Calculated properties

Calculations on rubidium replacing barium in BaAuGe [P6₃/mmc, hexagonal] (25% Rb) with HSE yield a density of states within about 0.4 eV of the Fermi level of 0.632 states/eV per atom.
With r2SCAN+D3(BJ)-ATM, we obtain for TaNb₅C₃Se₆ [Cm, monoclinic] a density of states within about 0.4 eV of the Fermi level of 0.238 states/eV per atom and an energy of mixing from Nb2CSe2 and Ta2CSe2 in the R-3m structure of -1.670 meV/atom.
With BEEF-vdW, we obtain for a neutral titanium vacancy defect (site 3 of 3) in Ti₃Pd₄Al [Pmma, orthorhombic] (32-atom cell) a density of states within about 0.4 eV of the Fermi level of 0.971 states/eV per atom, a spin polarisation near the Fermi level of 10.52 %, a net spin moment of the cell of 5.578 μB and a largest spin moment on one atom of 0.587 μB.
With r²SCAN, we obtain for Ti₆AuGa₅ [Immm, orthorhombic] a density of states within about 0.4 eV of the Fermi level of 0.788 states/eV per atom.
With r2SCAN+D3(BJ)+SOC, we obtain for zirconium replacing titanium (next to 1 Ru) in Ti₄TaRu [C2/m, monoclinic] (1 in 24) a density of states within about 0.4 eV of the Fermi level of 1.074 states/eV per atom.
Calculations on a neutral vanadium antisite on the tantalum site in Ta₂Nb₂VN₅ [P6̄m2, hexagonal] (40-atom cell) with r²SCAN yield a density of states within about 0.4 eV of the Fermi level of 0.120 states/eV per atom.
With GGA-PBEsol, we obtain for TaMn4Ru [F-43m] (remark: doubtful: the average over energy may be far from the value at the Fermi level itself, and can even change the other way) a density of states within about 0.4 eV of the Fermi level of 1.208 states/eV per atom.
Calculations on aluminum replacing zinc (next to 4 Au and 4 Zn) in ZrAuZn₂ [F4̄3m, cubic] (1 in 16) with BEEF-vdW yield a density of states within about 0.4 eV of the Fermi level of 0.373 states/eV per atom.
Calculations on 4Hb-TaS2 [P63/mmc] with r2SCAN+D3(BJ) yield a density of states within about 0.4 eV of the Fermi level of 0.503 states/eV per atom.
Calculations on GdPd₂SiGe [Cmcm, orthorhombic] with BEEF-vdW yield a density of states within about 0.4 eV of the Fermi level of 0.684 states/eV per atom, a spin polarisation near the Fermi level of -28.73 % and a largest spin moment on one atom of 6.768 μB.
With DFT-LDA, we obtain for a neutral silicon vacancy defect in Mg₂Ir₂Si [P4/mbm, tetragonal] (40-atom cell) a density of states within about 0.4 eV of the Fermi level of 0.325 states/eV per atom.
With DFT-LDA, we obtain for a neutral copper interstitial in TaWSSe₃ [P3̄m1, trigonal] (36-atom cell) a density of states within about 0.4 eV of the Fermi level of 0.398 states/eV per atom.
With HSE, we obtain for lead replacing manganese in MnAl₁₂ [Im3̄, cubic] (1 in 4) a density of states within about 0.4 eV of the Fermi level of 0.305 states/eV per atom.
With r²SCAN, we obtain for hafnium replacing zirconium in Zr₂Ir₂NiCuAl₂ [P4̄m2, tetragonal] (25% Hf) a density of states within about 0.4 eV of the Fermi level of 0.597 states/eV per atom.
Calculations on a neutral iron vacancy defect in FePt₂Ni₅ [Cmmm, orthorhombic] (32-atom cell) with r²SCAN yield a density of states within about 0.4 eV of the Fermi level of 0.946 states/eV per atom, a spin polarisation near the Fermi level of -65.30 %, a net spin moment of the cell of 28.12 μB and a largest spin moment on one atom of 3.243 μB.
With TM, we obtain for a nickel substitutional in In [I4/mmm, tetragonal] (1 in 32) a density of states within about 0.4 eV of the Fermi level of 0.462 states/eV per atom.
Calculations on silicon replacing germanium (site 1 of 2) in SrLaIr₄Ge₄ [P4/mmm, tetragonal] (1 in 16) with SG4 yield a density of states within about 0.4 eV of the Fermi level of 0.378 states/eV per atom.
With HSE, we obtain for a neutral nickel antisite on the silicon site in SrNi₃Si₂ [P6₃/mmc, hexagonal] (36-atom cell) a density of states within about 0.4 eV of the Fermi level of 0.356 states/eV per atom.
With optB88-vdW, we obtain for a neutral Zr vacancy in ZrPd2Si2 [Cmc21] (30-atom cell) a density of states within about 0.4 eV of the Fermi level of 0.443 states/eV per atom.
Calculations on Ti₄NbCN₄ [R3̄m, rhombohedral] with rev-vdW-DF2 yield a density of states within about 0.4 eV of the Fermi level of 0.395 states/eV per atom.
Calculations on BaAg₄Sb₂ [P4₂/mnm, tetragonal] with r2SCAN+SOC yield a density of states within about 0.4 eV of the Fermi level of 0.213 states/eV per atom.
Calculations on a neutral Se vacancy (site 5 of 8) in TaTi2SnSe8 [P3m1] (36-atom cell) with r2SCAN+D3(BJ) yield a density of states within about 0.4 eV of the Fermi level of 0.319 states/eV per atom.
With GGA-PBEsol, we obtain for a neutral aluminum vacancy defect (site 1 of 2) in ordered CoGa₀.₂₅Al₀.₇₅ [Pmmm, orthorhombic] (32-atom cell) a density of states within about 0.4 eV of the Fermi level of 0.444 states/eV per atom.
With HSE, we obtain for a neutral O vacancy (next to 2 Cr and 1 Mn) in MnCr2WO8 [Cmmm] (24-atom cell) (remark: not the ground state) a density of states within about 0.4 eV of the Fermi level of 0.001 states/eV per atom, a net spin moment of the cell of 20 μB and a largest spin moment on one atom of 3.502 μB.